HSE06 run on ferroelectric orthorhombic hafnium dioxide, tantalum substitutional on hafnium neighboring a nitrogen substitutional on oxygen (Ta_Hf–N_O), charge +1, spin 1/2, on the O site with 3 Hf at a mean 2.10 Å, about C1 symmetry, nucleus: O with 1 Ta at 2.14 Å and 3 Hf at 2.16 to 2.28 Å, 2.63 Å from the atom with the most spin (remark: the electron may be partly the host's own) finished: spin-up minus spin-down p occupation in the atom's PAW sphere = 0.035 electrons